Simulation summary

Q: What does HSE06 on r²SCAN geometries give for a Ga atom (bonded to 4 O; 3.26 Å from the defect) at an O vacancy holding one H (charge +1; as H on metal; the missing O was bonded to 1 In, 1 Ga and 2 Zn; nearest metals Ga at 1.9 Å, Zn at 2.4 Å, Zn at 2.5 Å, In at 2.8 Å and Ga at 3.3 Å) in amorphous InGaZnO4 (cooled at 270 K/ps) (remark: such values missed their lab check; a learned potential made the glass)?
A: The quadrupole coupling C_Q of ⁷¹Ga is -9.9 MHz.